Compound  Symmetry  Case  lab value  Functional  Remark  Result
trigonal GeGa2Sb2Te7  P-3m1  -  -  rev-vdW-DF2  doubtful  D(E) averaged from about 0.4 eV below to about 0.4 eV above E_F 0.301 states/eV per atom
orthorhombic Cr2SeTe  Amm2  -1.5% equibiaxial strain in (100)  -  PBEsol  -  D(E) averaged from about 0.4 eV below to about 0.4 eV above E_F 0.694 states/eV per atom; highest spin moment of any atom 3.097 μ_B; elastic strain energy 2.017 meV per atom; ⟨σ_∥⟩ (tension positive) -1.052 GPa
monoclinic Mn2Rh2SbBi3  Pm  -  -  PBE  -  D(E) averaged from about 0.4 eV below to about 0.4 eV above E_F 0.527 states/eV per atom; highest spin moment of any atom 3.697 μ_B
Ca5Si3  I4/mcm  -  -  r²SCAN  doubtful  D(E) averaged from about 0.4 eV below to about 0.4 eV above E_F 0.352 states/eV per atom
monoclinic TaNbC2  C2/c  -  -  PBEsol  -  D(E) averaged from about 0.4 eV below to about 0.4 eV above E_F 0.337 states/eV per atom; total-energy difference E − E(ordered C2/m) 0.067 meV per atom
trigonal TiNb2N3  P-3m1  -  -  PBE  -  D(E) averaged from about 0.4 eV below to about 0.4 eV above E_F 0.465 states/eV per atom
Fe2IrPd  P4/mmm  +0.8% biaxial strain in the (001) plane  -  r²SCAN  doubtful: the average over energy may be far from the value at the Fermi level itself, and can even change the other way  D(E) averaged from about 0.4 eV below to about 0.4 eV above E_F 0.556 states/eV per atom
tetragonal CoPt6Si  P4/mmm  -  -  PBE  -  D(E) averaged from about 0.4 eV below to about 0.4 eV above E_F 1.018 states/eV per atom; highest spin moment of any atom 2.104 μ_B
trigonal Ge2Au2Te5  P-3m1  ordered P-3m1 structure with 29% unlike-atom pairs  -  vdW-DF2  -  D(E) averaged from about 0.4 eV below to about 0.4 eV above E_F 0.467 states/eV per atom
trigonal ScTiN2  P3m1  -  -  AM05  -  D(E) averaged from about 0.4 eV below to about 0.4 eV above E_F 0.271 states/eV per atom
orthorhombic WSb2  Pnnm  -  -  WC  -  D(E) averaged from about 0.4 eV below to about 0.4 eV above E_F 0.752 states/eV per atom
hexagonal Co5Ni2SiGe3  P-6m2  pressure: 6 GPa  -  PBEsol  -  D(E) averaged from about 0.4 eV below to about 0.4 eV above E_F 0.856 states/eV per atom; spin polarisation near the Fermi level -23.02 %; highest spin moment of any atom 0.784 μ_B
tetragonal Sr2FeOsO6  P4/mmm  ordered P4/mmm structure with 33% unlike-atom pairs  -  PBEsol  doubtful  D(E) averaged from about 0.4 eV below to about 0.4 eV above E_F 0.396 states/eV per atom; highest spin moment of any atom 3.568 μ_B
trigonal ReSSe  P3m1  -  -  PBEsol  -  D(E) averaged from about 0.4 eV below to about 0.4 eV above E_F 0.701 states/eV per atom
rhombohedral Al4HfZrC5  R3m  -3% biaxial strain in (11-20), no Poisson relaxation  -  r²SCAN  -  D(E) averaged from about 0.4 eV below to about 0.4 eV above E_F 0.138 states/eV per atom
cubic manganese ditelluride  Fd-3m  -  MnTe2 (cubic, Pa-3): ordered moment 5 μB (for Mn, 4.2 K)  r²SCAN  -  D(E) averaged from about 0.4 eV below to about 0.4 eV above E_F 0.375 states/eV per atom; spin polarisation near the Fermi level 58.72 %; highest spin moment of any atom 3.570 μ_B
tetragonal Y2CoAl8  P4/mmm  pressure: 15 GPa  -  PBE  -  D(E) averaged from about 0.4 eV below to about 0.4 eV above E_F 0.289 states/eV per atom
orthorhombic FeSe  Cmme  -  -  LDA  -  D(E) averaged from about 0.4 eV below to about 0.4 eV above E_F 0.729 states/eV per atom; highest spin moment of any atom 1.613 μ_B
NbWCr2N2  P4/nmm  -0.75% biaxial strain in the (100) plane  -  PBEsol  -  D(E) averaged from about 0.4 eV below to about 0.4 eV above E_F 0.425 states/eV per atom; elastic strain energy 2.021 meV per atom; ⟨σ_∥⟩ (tension positive) -4.366 GPa
orthorhombic MoTeO6  Pmn21  -2% equibiaxial strain in (010)  -  rev-vdW-DF2  doubtful  D(E) averaged from about 0.4 eV below to about 0.4 eV above E_F 0.164 states/eV per atom
monoclinic In2AlN2As  Pm  +1.6% biaxial strain in (010), no Poisson relaxation  -  PBEsol  -  D(E) averaged from about 0.4 eV below to about 0.4 eV above E_F 0.138 states/eV per atom; elastic strain energy 6.164 meV per atom; ⟨σ_∥⟩ (tension positive) 3.370 GPa
trigonal HfMo2ReS8  P3m1  uniaxially strained by -4.5% along [0001], zero transverse strain  -  LDA  -  D(E) averaged from about 0.4 eV below to about 0.4 eV above E_F 0.292 states/eV per atom; highest spin moment of any atom 0.062 μ_B
G-phase Ti6Ni16Ge7  -  -  -  PBEsol  -  D(E) averaged from about 0.4 eV below to about 0.4 eV above E_F 0.706 states/eV per atom
trigonal WVS2Se2  P-3m1  -  -  PBE+D3(BJ)  -  D(E) averaged from about 0.4 eV below to about 0.4 eV above E_F 0.251 states/eV per atom; spin polarisation near the Fermi level -13.58 %; highest spin moment of any atom 0.781 μ_B